According to PBEsol ΔSCF on r2SCAN+rVV10 geometries, a surface Al atom (bonded to F and 3 O; 1.6 Å below the adsorbate-free surface's top heavy atom) beside intact adsorbed ClF3 on amorphous Al2O3 with a surface fluorine density of 7.2 nm⁻² (at a coverage of 0.90/nm²) (remark: its lab check passed, but had no case like this; one small patch, and a learned potential made the glass; the surface is metastable, as it has a lower form; partly dissociated, with a bond stretched by over 18%; a bond of the surface opens) has a core-level Al 2p3/2 binding-energy shift (relative to the substrate's own line) of -0.10 eV.